Computed values

Compound & Symmetry & Case & Theory & Remark & Defect formation energy [eV] \\
\hline
ordered Cd$_{0.25}$Zn$_{0.75}$Te & P$\bar{4}$m2, No. 115 & neutral antisite Zn on the Cd sublattice, 32-atom supercell, referenced to the pure elements & PET-OMat-S+D3(BJ) (machine-learned potential) & - & -0.08 \\
Hf$_2$SnS$_4$Se$_2$ & P3m1, No. 156 & neutral antisite Se on the S sublattice (site 4 of 4), 36-atom supercell, referenced to the pure elements & r2SCAN+D3(BJ) & - & 0.52 \\
ordered W$_{0.5}$Mo$_{0.5}$Rh & Pmm2, No. 25 & neutral Mo monovacancy, 32-atom supercell, referenced to the pure elements & TM & doubtful: it includes the strain energy of another functional's geometry & 3.23 \\
ScAgV$_2$O$_7$ & C2, No. 5 & neutral O monovacancy (site 1 of 4), 33-atom supercell, referenced to the pure elements & PBEsol & - & 4.33 \\